Computed values

Within r2SCAN+rVV10, a single Co adatom on Cu(100) with 0.25 ML Sb substituted into the top layer (remark: the adatom is metastable, as it's lower once it enters or rearranges the surface; the added element's arrangement is assumed) is found to have an energy change on exchange with a surface atom of -1.211 eV.

Within r2SCAN+rVV10, a single Si atom adsorbed on Ir(100) is found to have an energy change on exchange with a surface atom of 1.078 eV.

Within r2SCAN+rVV10, a single Rh adatom on Au(100) (remark: the adatom is metastable, as it's lower once it enters or rearranges the surface; functionals disagree on its spin) is found to have an energy change on exchange with a surface atom of -0.555 eV.

a single Pt adatom on Ag(100) was studied in r2SCAN+rVV10, where its energy change on exchange with a surface atom equals -0.698 eV.

a single Al adatom on the Al_0.75Ga_0.25 surface alloy on Al(111) (alloyed in the top layer only) was studied in r2SCAN+rVV10 (remark: the added element's arrangement is assumed), where its energy change on exchange with a surface atom equals -0.483 eV.

a single Ge adatom on Ni(100) was studied in RPBE, where its energy change on exchange with a surface atom equals 0.524 eV.